Simulation summary

CrB-type niobium monoboride, +0.8% biaxial strain in the (001) plane
functional: DFT-LDA
N(E) within ~0.2 eV of E<sub>F</sub>: 0.249 states/eV per atom
avg. Fermi velocity v<sub>F</sub>: 5.800 10⁵ m/s

ZrPdGe (space group No. 186)
functional: HSE06 hybrid DFT
N(E) within ~0.2 eV of E<sub>F</sub>: 0.221 states/eV per atom

PdInAu<sub>2</sub>Sn<sub>2</sub> (space group No. 160)
functional: mBEEF
N(E) within ~0.2 eV of E<sub>F</sub>: 0.382 states/eV per atom

ScCdAu<sub>4</sub> (space group No. 216)
functional: optB88-vdW
N(E) within ~0.2 eV of E<sub>F</sub>: 0.632 states/eV per atom